Simulation summary

1. monoclinic zirconium(IV) oxide in No. 14, silicon on the zirconium site neighboring tantalum on the zirconium site: DFT (r2SCAN) (remark: some electrons of Si_Zr–Ta_Zr(-2) may be the host's own; some electrons of Si_Zr(-2) may be the host's own) binding energy (positive if they attract) (Si_Zr(-2) + Ta_Zr(0) → Si_Zr–Ta_Zr(-2)) 0.15 eV